First-principles data

V2GaC (space group R3m), (11-20) surface, 7.2 Å film by DFT (PBEsol) => surface energy per unit area 2.98 J/m²
Ni2Co5CuAl8 (space group Amm2) by MACE-MPA-0 (machine-learned potential) => formation energy per atom -0.57 eV/atom
potassium strontium thorium sulfide K2SrThS4 (space group P2/m), neutral missing K atom (V_K) (site 1 of 2), calculated in a cell of 48 atoms by B3PW91 => computed width of the largest electronic gap close to EF 3.202 eV, net spin magnetisation per cell 1 Bohr magnetons, largest single-site spin moment (m_max) 0.082 Bohr magnetons
hafnium nickel zinc nitride Hf2NiZnN (space group P4/nmm), (100) surface plane, slab thickness = 11.9 Å by DFT (PBEsol) => density of states within about 0.2 eV of the Fermi energy 0.500 states/eV per atom
Pd6CuIn (space group P4/mmm), Ag substituting for Pd (next to 2 Cu, 2 In and 8 Pd), 1 in 24 by HSE06 hybrid DFT => substitutional energy 0.19 eV
Rb2Au2SeTe (space group Amm2) by PET-MAD-S 1.6 (machine-learned potential) => V/N 36.2 Å³ per atom
Ni-Cu-Zn-Al compound NiCuZnAl (space group P4mm) by r2SCAN meta-GGA => density of states within about 0.2 eV of the Fermi energy 0.329 states/eV per atom, mean Fermi speed 8.291 10⁵ m/s
Ruddlesden-Popper Ba2ZrO4 (space group I4/mmm), Zr-site Zn (Zn_Zr), 1 out of 5 by DD-r2SCANH => computed width of the largest electronic gap close to EF 3.184 eV, computed HOMO-LUMO energy gap ΔEHL 1.945 eV, net spin magnetisation per cell 2 Bohr magnetons, largest single-site spin moment (m_max) 0.750 Bohr magnetons
La3BiSe2 (space group P-3m1) by SevenNet-l3i5 (machine-learned potential) => elastic stiffness coefficient c44 45.37 GPa, νH 0.320, longitudinal sound velocity vl (polycrystalline) 3.689 km/s, polycrystalline shear wave velocity 1.900 km/s, θD from the mean sound velocity 201.6 K
Ag-Cu-Zn compound AgCu2Zn3 (space group P4/mmm) by SevenNet-l3i5 (machine-learned potential) (remark: doubtful: it relaxed to a cell whose proportions differ from the given one's by over 8%) => lowest zone-center optical phonon frequency (negative if imaginary) 53.12 cm-1
Ba2MgGe2O7 (space group P-421m), Ge-site In (In_Ge), 1 out of 4 by PBE0 => computed width of the largest electronic gap close to EF 2.836 eV, net spin magnetisation per cell 1 Bohr magnetons, largest single-site spin moment (m_max) 0.834 Bohr magnetons
FeCo4Al5 (space group P4/mmm), (110) surface, 4.0 Å film by EAM (force field) => surface energy per unit area 1.19 J/m²
ThZr3N4I4 (space group I4mm) by rev-vdW-DF2 => formation energy per atom -1.71 eV/atom
SrRhF6 (space group R-3m), neutral H interstitial, 24-atom cell by r2SCAN meta-GGA => net spin magnetisation per cell 2 Bohr magnetons, largest single-site spin moment (m_max) 0.601 Bohr magnetons
Sc2MnFeCGe2 (space group Cm), (010) surface, 5.5 Å film by BLYP (remark: doubtful: it includes the strain energy of another functional's geometry) => surface energy per unit area 1.61 J/m²
aluminium selenide (space group Imm2), (110) surface plane, slab thickness = 7.3 Å by HSE03 => computed band-gap energy 3.19 eV [experimental value: bulk Al2Se3 (wurtzite, P63mc): band gap 3.1 eV (298 K)]